compound, space group, system, functional, remark, formation energy [eV], experimental value
Ru₂Al₃, #139, "neutral vacancy on the Al sublattice, minimum over inequivalent Al sites, μ_Al from pure Al", PBEsol on rescaled r²SCAN geometries, not checked against measurements, 3.1, -
Nb2N, P-31m, "neutral N vacancy, the lowest of the inequivalent N sites, removed N referred to the pure element", r2SCAN, not checked against measurements, 3.7, -
Ta (elemental tantalum), #229, neutral single vacancy, r2SCAN, not checked against measurements, 3.1, "Ta (bcc, Im-3m): vacancy formation energy 2.8 eV"
Ta2C, P-3m1, "neutral Ta vacancy, removed Ta referred to the pure element", r2SCAN, not checked against measurements, 5.4, -
V2N, P-31m, "neutral N vacancy, the lowest of the inequivalent N sites, removed N referred to the pure element", r2SCAN, not checked against measurements, 3.6, -
Ni2Al3, P-3m1, "neutral Ni vacancy, removed Ni referred to the pure element", r²SCAN+rVV10 on rescaled r²SCAN geometries, not checked against measurements, 2.1, -
IrO2, P42/mnm, "neutral Ir vacancy, removed Ir referred to the pure element", r²SCAN+rVV10 on rescaled r²SCAN geometries, not checked against measurements, 4.0, -
RuTi, #221, "neutral vacancy on the Ru sublattice, Δμ_Ru = 0 relative to the pure element", r²SCAN+rVV10 on rescaled r²SCAN geometries, not checked against measurements, 3.0, -
Ti₂CN, #141, "neutral vacancy on the C sublattice, reconstructed configuration, one N moved to give V_N + N_C, C removed to a reservoir of the pure element", RPBE on rescaled r²SCAN geometries, not checked against measurements, 0.8, -
Ta₂N (tantalum heminitride), #162, "neutral vacancy on the N sublattice, minimum over inequivalent N sites, μ_N from pure N", RPBE on rescaled r²SCAN geometries, not checked against measurements, 2.6, -
MoN (molybdenum mononitride), #62, "neutral vacancy on the Mo sublattice, Δμ_Mo = 0 relative to the pure element", RPBE on rescaled r²SCAN geometries, "not checked against measurements; the defect's cell may have distorted, which slightly raises its energy", 0.7, -
Mo₃Si (trimolybdenum silicide), #223, "neutral vacancy on the Si sublattice, Δμ_Si = 0 relative to the pure element", PBEsol on rescaled r²SCAN geometries, not checked against measurements, 3.9, -